| Crystal | Space group | Case | Theory | Remark | Result |
|---|---|---|---|---|---|
| Pd6Cu2Ge | C2/m | As substituting for Ge, 1 in 4 | DFT-PBEsol | - | electronic density of states near the Fermi level (within about 0.4 eV) 0.591 states/eV per atom |
| tetragonal Au2 Ga1 La2 | P4/mbm, tetragonal | - | DFT-PBEsol | - | electronic density of states near the Fermi level (within about 0.4 eV) 0.702 states/eV per atom |
| tetragonal Hf1 Ni1 P2 | P4/nmm, tetragonal | Co$_{Ni}$, substituted fraction x = 1/8 | MS1 | - | electronic density of states near the Fermi level (within about 0.4 eV) 0.351 states/eV per atom; spin polarization near E$_{F}$ -13.65 %; total magnetic moment per cell 2.146 Bohr magnetons; largest local magnetic moment (spin contribution) 1.290 Bohr magnetons |
| cubic Ca1 F6 Tc1 | Fm$\bar{3}$m, cubic | V$_{Tc}^{×}$, simulation box of 32 atoms | DFT (LDA) | doubtful: the average over energy may be far from the value at the Fermi level itself, and can even change the other way | electronic density of states near the Fermi level (within about 0.4 eV) 1.282 states/eV per atom |
| rhombohedral C3 Nb1 Ta2 W1 | R3m, rhombohedral | Ta$_{W}^{×}$, simulation box of 28 atoms | DFT-PBEsol | - | electronic density of states near the Fermi level (within about 0.4 eV) 0.367 states/eV per atom |
| orthorhombic P1 Sc2 Se1 | Pmmn, orthorhombic | - | r²SCAN+rVV10 | - | electronic density of states near the Fermi level (within about 0.4 eV) 0.370 states/eV per atom |
| cubic Ag1 In2 | Fm$\bar{3}$m, cubic | V$_{In}^{×}$, simulation box of 24 atoms | DFT-HSE06 | - | electronic density of states near the Fermi level (within about 0.4 eV) 0.321 states/eV per atom |
| tetragonal Ge4 Hf1 Ni2 Zr1 | P4mm, tetragonal | Pt$_{Ni}$, substituted fraction x = 1/8 | DFT-PBEsol | - | electronic density of states near the Fermi level (within about 0.4 eV) 0.600 states/eV per atom |